[r2SCAN+rVV10] amorphous Ti0.85Nb0.09Pb0.06O1.98 (remark: a learned potential made the glass): constant-volume specific heat (harmonic approximation, 500 K) = 0.704 J/g·K, constant-volume specific heat (harmonic approximation, 600 K) = 0.730 J/g·K
[r2SCAN+rVV10] amorphous Ge0.34Sb0.12Te0.54 (remark: a learned potential made the glass): constant-volume specific heat (harmonic approximation, 100 K) = 0.186 J/g·K, constant-volume specific heat (harmonic approximation, 150 K) = 0.208 J/g·K, constant-volume specific heat (harmonic approximation, 200 K) = 0.217 J/g·K, constant-volume specific heat (harmonic approximation, 250 K) = 0.222 J/g·K, constant-volume specific heat (harmonic approximation, 300 K) = 0.224 J/g·K, constant-volume specific heat (harmonic approximation, 400 K) = 0.227 J/g·K